Computed values

SiH₃N(CH₃)₂ adsorbed at 4.8 CH₃ nm⁻² precoverage on the Si-terminated tetragonal WSi₂(112) surface, cell cross-section 1.24 nm^2 by rev-vdW-DF2 → C–N bond length in the adsorbate 1.45 Å, N–Si bond length in the adsorbate 1.72 Å, longest Si–H bond in the adsorbed species 1.51 Å